At the r²SCAN+rVV10 level, cubic GaP(110) covered by cubic AlP(110) shows a separation work of 2.22 J m⁻², a minimum atom–atom distance between film and substrate of 2.35 Å and an interface dipole potential step ΔV of -0.150 eV.
At the an optimally tuned hybrid with spin-orbit coupling level, TlInTeO6 (space group P321) shows a calculated band gap of 2.30 eV.
At the r²SCAN+rVV10 level, I4/mcm CoSn2(101) on R-3c InF3(10-14) shows a minimum atom–atom distance between film and substrate of 1.95 Å and an interface dipole potential step ΔV of -2.55 eV.
At the HSE06 with r²SCAN's spin-orbit shift level, PdSe2 on ZrS2 shows a calculated bandgap of the bottom layer of 1.98 eV and a calculated bandgap of the top layer of 2.25 eV.